DFT results

formula  space group  case  theory  result
orthorhombic NbAg  Pmma  at the lattice parameters of MoAg  r²SCAN  mean nearest-neighbour distance 2.683 Å; average Nb-site bond length (12 nearest neighbors) 2.856 Å
ordered AlSe₀.₅S₀.₅  -  nanosheet, under an in-plane biaxial strain of +2%  PBEsol  mean nearest-neighbour distance 2.400 Å; thickness t measured between outermost atomic centres 4.757 Å; shortest Se–neighbor distance in the first coordination shell 2.443 Å; longest Se bond length in the first coordination shell 2.443 Å
rhombohedral MgBi₂TiO₆  R3̄  +3% (0001) biaxial strain, out-of-plane dimension fixed  PBEsol  mean nearest-neighbour distance 2.080 Å; shortest Ti–neighbor distance in the first coordination shell 1.985 Å; longest Ti bond length in the first coordination shell 1.985 Å
PtAg  Pm  on the lattice of AuAg  PBEsol  mean nearest-neighbour distance 2.828 Å; average Pt-site bond length (12 nearest neighbors) 2.867 Å
LaTaO4  Cmc21  +3.6% biaxial strain in the (001) plane, other dimensions held  PBEsol  mean nearest-neighbour distance 2.047 Å; shortest Ta–neighbor distance in the first coordination shell 1.918 Å; longest Ta bond length in the first coordination shell 2.058 Å
tetragonal TaRu₂Al  P4/mmm  +3.6% shear deformation between [100] and [001]  PBE  mean nearest-neighbour distance 2.639 Å; shortest Ta–neighbor distance in the first coordination shell 2.667 Å; longest Ta bond length in the first coordination shell 2.727 Å
rhombohedral ZnGeN₂ (zinc germanium nitride)  R3m  [0001] axis strained by +2%, remaining dimensions unchanged  PBEsol  mean nearest-neighbour distance 1.882 Å; longest N bond length in the first coordination shell 2.126 Å
CoRhPt2Cu2  Pmm2  on the lattice of CoRhNi2Cu2  PBEsol  mean nearest-neighbour distance 2.458 Å; average Pt-site bond length (12 nearest neighbors) 2.525 Å
rhombohedral Cs₂O (caesium oxide)  R3̄m  +1.5% shear deformation between [0001] and [11̄00]  PBE  mean nearest-neighbour distance 2.881 Å; shortest O–neighbor distance in the first coordination shell 2.881 Å; longest O bond length in the first coordination shell 2.881 Å
monoclinic GeSiN₂O  Cc  [010] axis strained by +2%, remaining dimensions unchanged  PBEsol  mean nearest-neighbour distance 1.701 Å; shortest Ge–neighbor distance in the first coordination shell 1.767 Å; longest Ge bond length in the first coordination shell 1.842 Å
Zn4Ga7Al  Amm2  on the lattice of Au4Ga7Al  PBEsol  mean nearest-neighbour distance 2.627 Å; average Zn-site bond length (8 nearest neighbors) 2.636 Å
orthorhombic Y₃Sc₃FeSb₂  Amm2  [010] axis strained by +2%, remaining dimensions unchanged  r²SCAN  mean nearest-neighbour distance 2.893 Å; shortest Fe–neighbor distance in the first coordination shell 2.655 Å; longest Fe bond length in the first coordination shell 2.909 Å
orthorhombic MnS (manganese(II) sulfide)  Cmc2₁  [100] axis strained by -2.25%, remaining dimensions unchanged  PBE  mean nearest-neighbour distance 2.352 Å; shortest S–neighbor distance in the first coordination shell 2.352 Å; longest S bond length in the first coordination shell 2.364 Å
hexagonal NbMoS₄  P6̄m2  [112̄0] axis strained by +1%, remaining dimensions unchanged  PBE+D3(BJ)  mean nearest-neighbour distance 2.431 Å; shortest Mo–neighbor distance in the first coordination shell 2.413 Å; longest Mo bond length in the first coordination shell 2.421 Å
trigonal ordered WSe₁.₂₅Te₀.₇₅  P3m1  +1.5% (0001) biaxial strain, out-of-plane dimension fixed  PBE+D3(BJ)  mean nearest-neighbour distance 2.597 Å; shortest Se–neighbor distance in the first coordination shell 2.553 Å; longest Se bond length in the first coordination shell 2.563 Å
orthorhombic VRuO₄  Cmmm  [001] axis strained by +2.4%, remaining dimensions unchanged  PBE  mean nearest-neighbour distance 1.937 Å; shortest V–neighbor distance in the first coordination shell 1.923 Å; longest V bond length in the first coordination shell 1.927 Å
TiS₂ (titanium disulfide)  -  nanosheet  PBEsol  mean nearest-neighbour distance 2.405 Å; thickness t measured between outermost atomic centres 2.853 Å; a 3.354 Å; average S-site bond length (3 nearest neighbors) 2.405 Å
cubic ruthenium tetroxide  -  +2.4% (111) biaxial strain, out-of-plane dimension fixed  r²SCAN+D3(BJ)  mean nearest-neighbour distance 1.689 Å; shortest Ru–neighbor distance in the first coordination shell 1.689 Å; longest Ru bond length in the first coordination shell 1.689 Å
orthorhombic Li₄TiO₄ (lithium orthotitanate)  Cmcm  +2.25% shear deformation between [001] and [010]  PBEsol  mean nearest-neighbour distance 1.878 Å; shortest O–neighbor distance in the first coordination shell 1.824 Å; longest O bond length in the first coordination shell 2.142 Å
tsumoite (bismuth monotelluride)  -  +1.6% (0001) biaxial strain, out-of-plane dimension fixed  PBE+D3(BJ)  mean nearest-neighbour distance 3.123 Å; shortest Te–neighbor distance in the first coordination shell 3.094 Å; longest Te bond length in the first coordination shell 3.280 Å
tetragonal ordered Hf₀.₄Zr₀.₆O₂  I4/mmm  +3% (001) biaxial strain, out-of-plane dimension fixed  PBE  mean nearest-neighbour distance 2.249 Å; shortest Zr–neighbor distance in the first coordination shell 2.256 Å; longest Zr bond length in the first coordination shell 2.258 Å
Zr2CN  R-3m  +1% biaxial strain in the (0001) plane, other dimensions held  PBEsol  mean nearest-neighbour distance 2.321 Å; shortest N–neighbor distance in the first coordination shell 2.329 Å; longest N bond length in the first coordination shell 2.329 Å
SnBi₂Te₄  -  nanosheet  PBE  mean nearest-neighbour distance 3.128 Å; thickness t measured between outermost atomic centres 11.30 Å; a 4.457 Å; average Bi-site bond length (6 nearest neighbors) 3.192 Å
yavapaiite-type BaGeP2O8  C2/m  -3% uniaxial strain along [100], other dimensions held  PBEsol  mean nearest-neighbour distance 1.660 Å; shortest P–neighbor distance in the first coordination shell 1.520 Å; longest P bond length in the first coordination shell 1.562 Å